## AgMg2GaSe4 (I-42m, no. 121)
vdW-DF-cx results
remark: doubtful: it includes the strain energy of another functional's geometry
formation energy: -0.83 eV/atom

## LuAl (Pm-3m)
HSE06 results
mean atomic volume: 22.0 Å^3/atom

## ordered Ba0.2Sr0.8 (R-3m, no. 166)
r2SCAN results
formation energy: 0.01 eV/atom

## Y2RuMg (P4/mmm, no. 123)
PBEsol results
Debye temperature from elastic constants: 256.6 K

## HfZr2Se6 (P-31m, no. 162)
r2SCAN+D3(BJ) results
mean atomic volume: 25.4 Å^3/atom

## W3Zn2CdIn6 (Fmmm, no. 69)
vdW-DF3-opt2 results
formation energy: 0.46 eV/atom

## WMnNiAl (F-43m), +3% shear strain between [001] and [110]
r2SCAN results
remark: without LO-TO splitting
highest phonon wavenumber at q = 0 (without LO–TO splitting): 352 cm⁻¹

## SnGe2 (P-3m1), -0.5% biaxial strain in the (0001) plane
BEEF-vdW results
density of states within about 0.2 eV of the Fermi energy: 0.072 states/eV per atom
E_strain: 0.581 meV per atom
mean biaxial stress (tension positive): -0.540 GPa

## delta′-NbN
LDA results
density of states within about 0.2 eV of the Fermi energy: 0.200 states/eV per atom
average v_F: 4.908 10⁵ m/s

## stannite-type Cu2ZnSnSe4, (110) biaxial strain, ε = +2%
r2SCAN results
a-axis lattice constant: 5.705 Å
lattice parameter c: 11.65 Å
density: 5.497 g/cm³
average nearest-neighbor distance: 2.457 Å
shortest Zn–neighbor distance in the first coordination shell: 2.482 Å
longest Zn–neighbour distance in the first coordination sphere: 2.506 Å
expt.: unstrained Cu2ZnSnSe4 (stannite, I-42m): a = 5.688, c = 11.341 Å (300 K), density = 5.67 g/cm³ (298 K)

## ScHfPtZn (P4mm, no. 99)
LDA (VWN) results
calculated bandgap energy: 0.00 eV

## HfZr3Se6Te2 (P3m1, no. 156), (0001) biaxial strain, ε = -0.75%
HSEsol results
density of states within about 0.4 eV of the Fermi energy: 0.144 states/eV per atom

## NaKTl2Br4 (Cmmm, no. 65)
MS1 results
energy of mixing ΔE_mix (reference states: NaTl3Br4 and NaK3Br4, both in space group Cmmm): -0.210 meV per atom

## H4SnNCl3 (R3, no. 146)
GAM results
formation energy: -0.80 eV/atom

## AuSeCl (P-1)
PET-OMAD-S+D3(BJ) (machine-learned potential) results
mean atomic volume: 24.0 Å^3/atom

## SnSi2 (I-4m2, no. 119)
PBEsol on HSE06 bands+SOC results
remark: doubtful
electron mobility (directional average, 300 K): 546.0 cm2/V·s
basal-plane electron mobility at 300 K: 790.5 cm2/V·s
electron mobility parallel to c at 300 K: 57.09 cm2/V·s
average in-plane electron mobility at 300 K (strain plane): 790.5 cm2/V·s
electron mobility μ_⊥ (perpendicular to the strained plane, T = 300 K): 57.09 cm2/V·s
out-of-plane (c-axis) hole mobility at 300 K: 3456 cm2/V·s

## KNbO2 (R3m, no. 160)
LDA (VWN) results
electron effective mass: 1.03 m0

## Al5P2AsBi2 (I-4m2)
HISS results
wavenumber of the lowest-lying optical phonon at the Brillouin zone centre (negative if imaginary): 42.58 cm⁻¹

## Sc3RhGa2 (P4/mmm, no. 123)
r2SCAN results
remark: doubtful: the k-mesh, or the interpolation on it, may be too coarse
electron-phonon resistivity at 300 K: 28.8 uOhm cm

## Cs2MgCdAs2 (P-4m2)
PET-OMAD-S (machine-learned potential) results
wavenumber of the lowest-lying optical phonon at the Brillouin zone centre (negative if imaginary): 56.87 cm⁻¹

## CaNiZnSi2 (I-4m2, no. 119)
HSE06 results
wavenumber of the lowest-lying optical phonon at the Brillouin zone centre (negative if imaginary): 115.3 cm⁻¹

## CuO (P42/mmc, no. 131)
LDA results
density of states within about 0.4 eV of the Fermi energy: 0.564 states/eV per atom

## MnNi2Al3 (P4/mmm, no. 123)
r2SCAN results
magnetic moment per atom: 0.49 μB/atom

## ferroelectric LiNbO3, (0001) biaxial strain, ε = -1%
r2SCAN+rVV10 results
calculated bandgap energy: 4.00 eV
expt.: unstrained LiNbO3 (R3c): band gap = 4.19 eV (ultraviolet reflectivity)

## KAuP2 (Cm, no. 8)
PBEsol results
mean atomic volume: 25.7 Å^3/atom

## Li2H6SO3 (Amm2, no. 38)
SevenNet-0+D3(BJ) (machine-learned potential) results
formation energy: -1.18 eV/atom

## alpha-GeTe (R3m), +5.4% shear strain between [11-20] and [1-100]
LDA results
E_strain: 10.34 meV per atom
shearing stress (τ): 2.265 GPa

## K2PdF3Cl (Amm2)
PBEsol results
remark: without LO-TO splitting
highest phonon wavenumber at q = 0 (without LO–TO splitting): 517 cm⁻¹

## In2PSb (I-42d)
PET-OMat-S (machine-learned potential) results
polycrystalline shear modulus in the Voigt-Reuss-Hill approximation: 24.53 GPa
isotropic Young's modulus in the Voigt–Reuss–Hill (VRH) scheme: 62.48 GPa
C11: 68.31 GPa
C12: 34.98 GPa
C13: 35.49 GPa
C33: 65.38 GPa

## Al2Te3 (Imm2, no. 44)
HSE06 results
calculated direct band gap: 1.804 eV
expt.: Al2Te3 (hexagonal, P63mc): band gap = 2.3 eV

## Hg3BiClI2 (Pm, no. 6)
PET-MAD-S 1.6 (machine-learned potential) results
mean atomic volume: 37.8 Å^3/atom

## Rb2AuBr (R3m)
HSE06 results
formation energy: -1.04 eV/atom